Simulation summary

* silicon, Zn–Ge defect pair (Zn_Si–Ge_Si), charge 0, spin 1, about Cs symmetry, nucleus: Si with 4 Si at 2.36 to 2.37 Å, 7.73 Å from the atom with the most spin, mean of 2 alike: DD-PBE0 on HSE06 geometries (remark: the ground state is unsure) Voronoi spin population of the atom 0.031 electrons
* baddeleyite-type hafnium oxide, Na atom occupying a Hf lattice site (Na_Hf), charge -2, spin 1/2, about C1 symmetry, nucleus: Hf with 7 O at 2.03 to 2.31 Å, 2.04 Å from the atom with the most spin: PBEsol on HSE06 geometries (remark: this charge is never the stable one) Voronoi spin population of the atom -0.011 electrons
* 4H-SiC [P63mc], Fe on Si's site, 4H polytype, charge -1, spin 5/2, on the hexagonal site of Si, about C3v symmetry, nucleus: Fe with 4 C at 2.00 to 2.01 Å, part of the defect and with the most spin: DD-PBE0 on HSE06 geometries Voronoi spin population of the atom 3.825 electrons